formula, system, method, remark, ionic polarization from formal charges [μC/cm²]
"(Dy + Ta)-doped rutile TiO2 (8-f.u. cell, Ti sites substituted with 1 Dy and 1 Ta)", "lowest-energy configuration found, relaxed to zero stress, space group Cm, parent rutile axes with a ≤ b", r²SCAN+rVV10, "not checked against measurements; the cell is polar, so this may be a frozen ferroelectric's response; undoped rutile TiO2 comes out much too soft; includes local shifts around the defects", 4.2